Simulation summary

interphase-boundary diffusion of Mo along coincidence-matched Ru(0001)/N-terminated TiN(111) (16:13 heterointerface supercell, azimuthal angle 13.9°, misfit strain of 0.3% and 0.3% accommodated in TiN) was studied in r2SCAN (remark: this method missed its lab check; an idealized interface), where its activation energy for migration of the Mo–vacancy pair on Ru sites along [2-1-10] equals 2.58 eV and its activation energy for migration of the Mo–vacancy pair on Ru sites along [01-10] equals 2.58 eV.